Relaxed structures from a DFT study of the etch step (*Ge)2GeBr2 + HBr(g) → (*Ge)GeBr3 + *GeH (HBr breaking the Ge-Ge back bond; once the site has reacted with 1 HBr) on Ge(111), with one H on each top Ge atom

They can include metastable forms, forms that only their symmetry keeps from distorting, and reference structures, such as a clean host or a free molecule. Many lattices were held, and may come from another functional. Learned potentials proposed many of the starting structures, and made any amorphous part.

A slab (3 Br, 54 Ge and 19 H atoms), relaxed in r2SCAN+rVV10 with the first 27 atoms held:
76
Lattice="11.9997 0 0 -5.9999 10.3921 0 0 0 27.5" pbc="T T F"
H 0 0 6
H 4 0 6
H 8 0 6
H -2 3.464 6
H 2 3.464 6
H 6 3.464 6
H -4 6.928 6
H 0 6.928 6
H 4 6.928 6
Ge 0 0 7.541
Ge 4 0 7.541
Ge 8 0 7.541
Ge -2 3.464 7.541
Ge 2 3.464 7.541
Ge 6 3.464 7.541
Ge -4 6.928 7.541
Ge 0 6.928 7.541
Ge 4 6.928 7.541
Ge 0 2.309 8.358
Ge 4 2.309 8.358
Ge 8 2.309 8.358
Ge -2 5.773 8.358
Ge 2 5.773 8.358
Ge 6 5.773 8.358
Ge -4 9.237 8.358
Ge 0 9.237 8.358
Ge 4 9.237 8.358
Ge -3.956 9.264 10.739
Ge -0.011 2.309 10.787
Ge 7.992 2.304 10.795
Ge 4.018 2.35 10.815
Ge -2.004 5.76 10.792
Ge 1.993 5.768 10.827
Ge 5.999 5.782 10.804
Ge 0.04 9.226 10.817
Ge 4 9.227 10.805
Ge 2.011 1.164 11.543
Ge 6.062 8.118 11.513
Ge 5.998 1.149 11.63
Ge 9.992 1.146 11.608
Ge -0.01 4.607 11.638
Ge 7.99 4.61 11.617
Ge -1.992 8.082 11.55
Ge 3.996 4.664 11.721
Ge 2.033 8.051 11.728
Ge 1.957 1.083 13.948
Ge 6.082 8.125 13.918
Ge 9.958 1.128 14.047
Ge -2.085 8.075 13.958
Ge 5.957 1.123 14.074
Ge -0.042 4.586 14.083
Ge 7.961 4.587 14.061
H 4.734 7.354 14.106
Ge 3.935 4.516 14.22
Ge 1.871 8.077 14.23
Ge 1.907 3.313 14.848
Ge -0.18 6.906 14.845
Ge 7.97 6.902 14.809
Ge -2.061 10.354 14.808
Ge 5.969 10.375 14.797
Ge 7.967 0.018 14.916
Ge 5.994 3.416 14.913
Ge 9.957 3.428 14.853
Ge 3.399 6.584 15.519
H -3.977 6.978 16.348
H -5.933 10.386 16.336
H 1.866 3.089 16.371
H 9.956 3.423 16.401
H -0.415 6.945 16.364
H -2.109 10.334 16.353
H 8.006 0.107 16.456
H 6.063 3.386 16.458
Br 4.954 7.515 17.026
Br 2.031 5.77 17.354
H 1.084 7.799 18.154
Br 0.355 8.958 18.611

A slab (3 Br, 54 Ge and 19 H atoms), relaxed in r2SCAN+rVV10 with the first 27 atoms held:
76
Lattice="11.9997 0 0 -5.9999 10.3921 0 0 0 27.5" pbc="T T F"
H 0 0 6
H 4 0 6
H 8 0 6
H -2 3.464 6
H 2 3.464 6
H 6 3.464 6
H -4 6.928 6
H 0 6.928 6
H 4 6.928 6
Ge 0 0 7.541
Ge 4 0 7.541
Ge 8 0 7.541
Ge -2 3.464 7.541
Ge 2 3.464 7.541
Ge 6 3.464 7.541
Ge -4 6.928 7.541
Ge 0 6.928 7.541
Ge 4 6.928 7.541
Ge 0 2.309 8.358
Ge 4 2.309 8.358
Ge 8 2.309 8.358
Ge -2 5.773 8.358
Ge 2 5.773 8.358
Ge 6 5.773 8.358
Ge -4 9.237 8.358
Ge 0 9.237 8.358
Ge 4 9.237 8.358
Ge -0.005 2.307 10.793
Ge 8.01 2.305 10.792
Ge 4.004 2.374 10.828
Ge -1.998 5.755 10.798
Ge 1.997 5.776 10.822
Ge 6.007 5.778 10.82
Ge -3.974 9.242 10.761
Ge -0.015 9.235 10.765
Ge 4.005 9.228 10.796
Ge 10.003 1.139 11.621
Ge 2.016 1.156 11.551
Ge 5.992 1.15 11.551
Ge 0.003 4.607 11.642
Ge 8.002 4.605 11.638
Ge -1.998 8.067 11.59
Ge 1.974 8.096 11.586
Ge 6.042 8.1 11.576
Ge 4.004 4.705 11.794
Ge 2.001 1.068 13.958
Ge 5.998 1.056 13.959
Ge -2.017 8.029 14.019
Ge 1.875 8.068 14.007
Ge 6.104 8.069 13.996
Ge 10 1.099 14.065
Ge -0.006 4.571 14.092
Ge 8.002 4.563 14.085
H 4.847 7.248 14.346
Ge 4.005 4.474 14.371
H 3.101 7.24 14.411
Ge -0.055 6.89 14.849
Ge 8.023 6.878 14.85
Ge -2.005 10.337 14.793
Ge 1.985 10.344 14.828
Ge 6.017 10.348 14.824
Ge 1.925 3.302 14.888
Ge 6.076 3.289 14.882
Ge 9.999 3.402 14.866
H -1.999 10.378 16.34
H 0.134 0.022 16.36
H 7.88 0.018 16.366
H 1.816 3.065 16.405
H 6.205 3.06 16.398
H 10.002 3.398 16.414
H -3.951 6.952 16.391
H -0.086 6.971 16.389
Ge 3.995 5.941 16.633
Br 4.064 8.264 17.035
Br 2.115 5.405 17.935
Br 5.791 5.308 18.004

A slab (3 Br, 54 Ge and 19 H atoms), relaxed in r2SCAN+rVV10 with the first 27 atoms held:
76
Lattice="11.9997 0 0 -5.9999 10.3921 0 0 0 27.5" pbc="T T F"
H 0 0 6
H 4 0 6
H 8 0 6
H -2 3.464 6
H 2 3.464 6
H 6 3.464 6
H -4 6.928 6
H 0 6.928 6
H 4 6.928 6
Ge 0 0 7.541
Ge 4 0 7.541
Ge 8 0 7.541
Ge -2 3.464 7.541
Ge 2 3.464 7.541
Ge 6 3.464 7.541
Ge -4 6.928 7.541
Ge 0 6.928 7.541
Ge 4 6.928 7.541
Ge 0 2.309 8.358
Ge 4 2.309 8.358
Ge 8 2.309 8.358
Ge -2 5.773 8.358
Ge 2 5.773 8.358
Ge 6 5.773 8.358
Ge -4 9.237 8.358
Ge 0 9.237 8.358
Ge 4 9.237 8.358
Ge -3.952 9.266 10.739
Ge -0.012 2.31 10.791
Ge 7.994 2.304 10.795
Ge 4.017 2.35 10.818
Ge -2.003 5.764 10.786
Ge 1.994 5.765 10.825
Ge 5.996 5.78 10.804
Ge 0.048 9.228 10.817
Ge 4.007 9.227 10.804
Ge -1.985 8.085 11.545
Ge 6.067 8.117 11.513
Ge 9.991 1.145 11.616
Ge 2.01 1.164 11.551
Ge 5.999 1.15 11.631
Ge -0.013 4.611 11.634
Ge 7.994 4.613 11.607
Ge 3.995 4.661 11.729
Ge 2.041 8.047 11.721
Ge 6.087 8.12 13.918
Ge 1.954 1.081 13.959
Ge 7.966 4.59 14.046
Ge -2.077 8.079 13.952
Ge 5.958 1.126 14.075
Ge 9.958 1.125 14.059
Ge -0.046 4.593 14.08
H 4.744 7.34 14.101
Ge 3.938 4.501 14.231
Ge 1.887 8.065 14.221
Ge 1.894 3.314 14.844
Ge -0.171 6.915 14.845
Ge 7.982 6.9 14.802
Ge -2.058 10.354 14.809
Ge 5.968 10.367 14.806
Ge 7.961 0.005 14.91
Ge 6.011 3.418 14.913
Ge 9.955 3.432 14.852
Ge 3.41 6.569 15.523
H -3.96 6.971 16.342
H -5.94 10.374 16.346
H 1.806 3.097 16.363
H 9.952 3.433 16.4
H -0.381 6.981 16.369
H -2.098 10.315 16.354
H 7.975 0.077 16.456
H 6.113 3.402 16.453
Br 4.993 7.455 17.03
Br 2.027 5.797 17.36
H 3.345 3.922 18.143
Br 3.955 2.68 18.549

A slab (3 Br, 54 Ge and 19 H atoms), relaxed in r2SCAN+rVV10 with the first 27 atoms held:
76
Lattice="11.9997 0 0 -5.9999 10.3921 0 0 0 27.5" pbc="T T F"
H 0 0 6
H 4 0 6
H 8 0 6
H -2 3.464 6
H 2 3.464 6
H 6 3.464 6
H -4 6.928 6
H 0 6.928 6
H 4 6.928 6
Ge 0 0 7.541
Ge 4 0 7.541
Ge 8 0 7.541
Ge -2 3.464 7.541
Ge 2 3.464 7.541
Ge 6 3.464 7.541
Ge -4 6.928 7.541
Ge 0 6.928 7.541
Ge 4 6.928 7.541
Ge 0 2.309 8.358
Ge 4 2.309 8.358
Ge 8 2.309 8.358
Ge -2 5.773 8.358
Ge 2 5.773 8.358
Ge 6 5.773 8.358
Ge -4 9.237 8.358
Ge 0 9.237 8.358
Ge 4 9.237 8.358
Ge -3.952 9.269 10.737
Ge -0.015 2.312 10.791
Ge 7.993 2.302 10.795
Ge 4.016 2.354 10.817
Ge -2.004 5.759 10.787
Ge 1.993 5.765 10.825
Ge 5.996 5.782 10.804
Ge 0.047 9.226 10.816
Ge 4.008 9.227 10.804
Ge 2.008 1.168 11.548
Ge -1.987 8.081 11.538
Ge 6.071 8.119 11.512
Ge 5.997 1.149 11.626
Ge 9.991 1.143 11.617
Ge -0.011 4.611 11.642
Ge 7.991 4.611 11.609
Ge 3.994 4.666 11.731
Ge 2.041 8.047 11.721
Ge -2.079 8.059 13.943
Ge 6.083 8.116 13.917
Ge 1.943 1.089 13.956
Ge 7.964 4.583 14.049
Ge 5.963 1.127 14.071
Ge 9.957 1.123 14.061
Ge -0.044 4.589 14.09
H 4.742 7.34 14.093
Ge 3.935 4.513 14.233
Ge 1.893 8.059 14.221
Ge 7.975 6.895 14.801
Ge -2.062 10.345 14.771
Ge 5.968 10.362 14.807
Ge 1.901 3.317 14.86
Ge 6.002 3.419 14.913
Ge 9.955 3.428 14.856
Ge -0.168 6.914 14.85
Ge 1.961 10.391 14.91
Ge 3.388 6.561 15.55
H -3.959 6.972 16.34
H -2.1 10.276 16.33
H -5.935 10.375 16.347
H 1.832 3.098 16.38
H 9.947 3.428 16.404
H -0.393 6.99 16.371
H 7.969 0.076 16.455
H 6.102 3.394 16.453
Br 4.989 7.477 17.02
Br 2.029 5.792 17.352
H 3.934 1.145 17.643
Br 3.945 2.286 18.507

A slab (3 Br, 54 Ge and 19 H atoms), relaxed in r2SCAN+rVV10 with the first 27 atoms held:
76
Lattice="11.9997 0 0 -5.9999 10.3921 0 0 0 27.5" pbc="T T F"
H 0 0 6
H 4 0 6
H 8 0 6
H -2 3.464 6
H 2 3.464 6
H 6 3.464 6
H -4 6.928 6
H 0 6.928 6
H 4 6.928 6
Ge 0 0 7.541
Ge 4 0 7.541
Ge 8 0 7.541
Ge -2 3.464 7.541
Ge 2 3.464 7.541
Ge 6 3.464 7.541
Ge -4 6.928 7.541
Ge 0 6.928 7.541
Ge 4 6.928 7.541
Ge 0 2.309 8.358
Ge 4 2.309 8.358
Ge 8 2.309 8.358
Ge -2 5.773 8.358
Ge 2 5.773 8.358
Ge 6 5.773 8.358
Ge -4 9.237 8.358
Ge 0 9.237 8.358
Ge 4 9.237 8.358
Ge -3.949 9.265 10.737
Ge -0.013 2.312 10.792
Ge 7.995 2.303 10.795
Ge 4.017 2.352 10.815
Ge -2.001 5.759 10.791
Ge 1.99 5.768 10.824
Ge 6.003 5.786 10.799
Ge 0.045 9.227 10.816
Ge 4.006 9.23 10.804
Ge 2.01 1.165 11.544
Ge -1.986 8.081 11.548
Ge 6.069 8.121 11.509
Ge 5.999 1.15 11.626
Ge 9.991 1.145 11.62
Ge 7.991 4.612 11.61
Ge -0.009 4.609 11.651
Ge 3.999 4.67 11.709
Ge 2.039 8.05 11.721
Ge 1.955 1.079 13.949
Ge 6.084 8.126 13.913
Ge -2.081 8.069 13.956
Ge 5.959 1.12 14.068
Ge 9.959 1.126 14.065
Ge -0.043 4.585 14.103
Ge 7.964 4.587 14.05
H 4.737 7.353 14.089
Ge 3.944 4.516 14.199
Ge 1.881 8.066 14.221
Ge 1.924 3.315 14.831
Ge 7.97 6.899 14.802
Ge -2.06 10.35 14.802
Ge 5.971 10.37 14.81
Ge 7.962 0.004 14.913
Ge 5.998 3.415 14.901
Ge 9.949 3.429 14.863
Ge -0.173 6.912 14.855
Ge 3.402 6.566 15.516
H -3.974 6.972 16.342
H -2.101 10.33 16.349
H -5.925 10.374 16.348
H 1.945 3.092 16.351
H 6.063 3.389 16.447
H 9.924 3.436 16.407
H -0.387 6.99 16.378
H 7.972 0.08 16.459
Br 4.975 7.485 17.014
Br 2.039 5.803 17.366
H 0.705 3.8 18.129
Br -0.009 2.687 18.682

A slab (3 Br, 54 Ge and 19 H atoms), relaxed in r2SCAN+rVV10 with the first 27 atoms held:
76
Lattice="11.9997 0 0 -5.9999 10.3921 0 0 0 27.5" pbc="T T F"
H 0 0 6
H 4 0 6
H 8 0 6
H -2 3.464 6
H 2 3.464 6
H 6 3.464 6
H -4 6.928 6
H 0 6.928 6
H 4 6.928 6
Ge 0 0 7.541
Ge 4 0 7.541
Ge 8 0 7.541
Ge -2 3.464 7.541
Ge 2 3.464 7.541
Ge 6 3.464 7.541
Ge -4 6.928 7.541
Ge 0 6.928 7.541
Ge 4 6.928 7.541
Ge 0 2.309 8.358
Ge 4 2.309 8.358
Ge 8 2.309 8.358
Ge -2 5.773 8.358
Ge 2 5.773 8.358
Ge 6 5.773 8.358
Ge -4 9.237 8.358
Ge 0 9.237 8.358
Ge 4 9.237 8.358
Ge -0.007 2.305 10.792
Ge 8.009 2.304 10.792
Ge 4.001 2.371 10.831
Ge -1.997 5.753 10.796
Ge 1.998 5.778 10.82
Ge 6.008 5.778 10.821
Ge -3.972 9.239 10.762
Ge -0.015 9.234 10.763
Ge 4.005 9.23 10.796
Ge 5.992 1.15 11.549
Ge 10.003 1.14 11.625
Ge 2.012 1.152 11.554
Ge 0.004 4.606 11.636
Ge 8.003 4.605 11.637
Ge -1.994 8.064 11.59
Ge 1.975 8.098 11.581
Ge 6.041 8.099 11.578
Ge 4.003 4.704 11.793
Ge 2.003 1.056 13.961
Ge 6.004 1.056 13.955
Ge -1.992 8.023 14.02
Ge 1.893 8.067 13.999
Ge 6.121 8.064 14
Ge 10.004 1.098 14.071
Ge -0.003 4.567 14.083
Ge 8.008 4.567 14.084
Ge 4.003 4.47 14.369
H 3.127 7.248 14.388
H 4.885 7.224 14.376
Ge -0.03 6.883 14.848
Ge -1.995 10.332 14.789
Ge 1.988 10.342 14.826
Ge 6.017 10.34 14.833
Ge 1.923 3.293 14.879
Ge 6.081 3.291 14.877
Ge 10.003 3.403 14.868
Ge -3.952 6.882 14.851
H -1.991 10.377 16.336
H 0.129 0.016 16.371
H 7.879 0.015 16.365
H 1.797 3.061 16.395
H 6.211 3.055 16.392
H 10.008 3.411 16.416
H -3.924 6.955 16.391
H -0.051 6.956 16.388
Ge 4.009 5.931 16.627
Br 4.008 8.254 17.037
Br 2.177 5.337 17.971
Br 5.85 5.342 17.96

A slab (3 Br, 54 Ge and 19 H atoms), relaxed in r2SCAN+rVV10 with the first 27 atoms held:
76
Lattice="11.9997 0 0 -5.9999 10.3921 0 0 0 27.5" pbc="T T F"
H 0 0 6
H 4 0 6
H 8 0 6
H -2 3.464 6
H 2 3.464 6
H 6 3.464 6
H -4 6.928 6
H 0 6.928 6
H 4 6.928 6
Ge 0 0 7.541
Ge 4 0 7.541
Ge 8 0 7.541
Ge -2 3.464 7.541
Ge 2 3.464 7.541
Ge 6 3.464 7.541
Ge -4 6.928 7.541
Ge 0 6.928 7.541
Ge 4 6.928 7.541
Ge 0 2.309 8.358
Ge 4 2.309 8.358
Ge 8 2.309 8.358
Ge -2 5.773 8.358
Ge 2 5.773 8.358
Ge 6 5.773 8.358
Ge -4 9.237 8.358
Ge 0 9.237 8.358
Ge 4 9.237 8.358
Ge -0.003 2.313 10.775
Ge 4.006 2.309 10.77
Ge 7.993 2.318 10.789
Ge -2.008 5.768 10.792
Ge 2.006 5.77 10.821
Ge 5.987 5.78 10.802
Ge -3.98 9.226 10.762
Ge 0.047 9.211 10.847
Ge 4.014 9.232 10.816
Ge 2.006 1.142 11.518
Ge 5.997 1.152 11.593
Ge 9.998 1.163 11.582
Ge -0.006 4.617 11.604
Ge 3.995 4.599 11.629
Ge 7.986 4.625 11.618
Ge -1.992 8.078 11.6
Ge 6.033 8.098 11.607
Ge 2.076 8.044 11.786
Ge 1.973 1.13 13.915
Ge 5.926 1.22 14.021
Ge 9.985 1.196 14.005
Ge -0.034 4.611 14.04
Ge -2.084 8.101 14.032
Ge 6.018 8.178 14.041
Ge 3.905 4.525 14.069
Ge 7.95 4.643 14.062
H 4.691 7.51 14.443
Ge 1.832 8.194 14.361
H 3.784 5.98 14.542
Ge 3.951 0.021 14.806
Ge -0.002 0.08 14.797
Ge 1.917 3.358 14.792
Ge 9.956 3.486 14.831
Ge 7.947 0.191 14.867
Ge 5.949 3.502 14.865
Ge -0.17 6.891 14.896
Ge 7.939 6.946 14.861
H 0.111 0.223 16.326
H 1.859 3.113 16.31
H 3.915 0.047 16.353
H 8.001 0.418 16.389
H 5.972 3.448 16.411
H 9.98 3.454 16.379
H -0.318 6.787 16.428
H -4.008 6.954 16.406
Ge 2.816 7.591 16.687
Br 2.685 5.427 17.54
Br 4.897 8.254 17.515
Br 1.289 8.693 18.098

A slab (3 Br, 54 Ge and 19 H atoms), relaxed in r2SCAN+rVV10 with the first 27 atoms held:
76
Lattice="11.9997 0 0 -5.9999 10.3921 0 0 0 27.5" pbc="T T F"
H 0 0 6
H 4 0 6
H 8 0 6
H -2 3.464 6
H 2 3.464 6
H 6 3.464 6
H -4 6.928 6
H 0 6.928 6
H 4 6.928 6
Ge 0 0 7.541
Ge 4 0 7.541
Ge 8 0 7.541
Ge -2 3.464 7.541
Ge 2 3.464 7.541
Ge 6 3.464 7.541
Ge -4 6.928 7.541
Ge 0 6.928 7.541
Ge 4 6.928 7.541
Ge 0 2.309 8.358
Ge 4 2.309 8.358
Ge 8 2.309 8.358
Ge -2 5.773 8.358
Ge 2 5.773 8.358
Ge 6 5.773 8.358
Ge -4 9.237 8.358
Ge 0 9.237 8.358
Ge 4 9.237 8.358
Ge -0.014 2.316 10.798
Ge 3.993 2.292 10.765
Ge 8.001 2.315 10.793
Ge -2.005 5.765 10.792
Ge 2.002 5.766 10.824
Ge 5.994 5.777 10.798
Ge 0.059 9.201 10.83
Ge 4.008 9.237 10.824
Ge -3.986 9.254 10.765
Ge 5.996 1.141 11.551
Ge 1.991 1.161 11.591
Ge 9.992 1.158 11.639
Ge -0.007 4.621 11.64
Ge 4 4.581 11.585
Ge 7.991 4.623 11.622
Ge -1.992 8.089 11.55
Ge 6.036 8.102 11.586
Ge 2.079 8.037 11.798
Ge 1.959 1.177 14.022
Ge 5.925 1.195 13.959
Ge 3.939 4.516 14.006
Ge -2.072 8.125 13.959
Ge 6.056 8.184 14.01
Ge 9.963 1.178 14.088
Ge -0.04 4.635 14.088
Ge 7.961 4.642 14.068
H 3.842 5.995 14.393
H 4.72 7.523 14.394
Ge 1.885 8.147 14.388
Ge 3.961 0.021 14.79
Ge 5.965 3.466 14.829
Ge 7.981 6.957 14.833
Ge -0.011 0.053 14.855
Ge 7.9 0.146 14.888
Ge 1.951 3.445 14.854
Ge 9.956 3.488 14.869
Ge -0.178 6.939 14.887
H -1.997 10.389 16.337
H 0.068 0.041 16.396
H 7.764 0.384 16.403
H 5.972 3.336 16.367
H 2.004 3.383 16.395
H 9.962 3.485 16.418
H -0.452 6.941 16.401
H -3.902 7.015 16.371
Ge 3.155 7.41 16.632
Br 5.164 6.25 17.049
Br 1.722 6.113 17.963
Br 3.557 9.295 17.967
